First-principles data

## Na2ZnPH(100) slab (P21/m, #11), 6.0 Å film
HSE06 hybrid DFT results
surface energy per unit area: 0.28 J/m2

## CoNi2Sn4(001) slab (C2/m, #12), 10.0 Å film
HSE06 hybrid DFT results
remark: doubtful: it includes the strain energy of another functional's geometry
surface energy per unit area: 0.89 J/m2

## MgPt2Zn2Ga2(11-20) slab (R-3m, #166), 4.3 Å film
r2SCAN+D3(BJ)-ATM results
remark: doubtful: it includes the strain energy of another functional's geometry
surface energy per unit area: 1.22 J/m2

## AuAgIn(110) slab (I4mm, #107), 12.6 Å film
MACE-MPA-0 (machine-learned potential) results
surface energy per unit area: 0.42 J/m2

## NaCrF6(001) slab (Fm-3m, #225), 4.1 Å film
r2SCAN meta-GGA results
remark: doubtful: the reference from which the result counts may be unsound
surface energy per unit area: 0.05 J/m2

## ThNCl (thorium nitride chloride) (P4/nmm, #129), (101) facet, 10.5 Å film
PET-MAD-S 1.6 (machine-learned potential) results
remark: doubtful: the cell's symmetry or starting geometry may have kept it from a lower structure
surface energy per unit area: 1.14 J/m2

## Ag4Al3(11-20) slab (R-3m, #166), 4.3 Å film
DFT-LDA results
surface energy per unit area: 1.40 J/m2

## MgLaCuP2(11-20) slab (P3m1, #156), 8.2 Å film
r2SCAN meta-GGA results
surface energy per unit area: 0.97 J/m2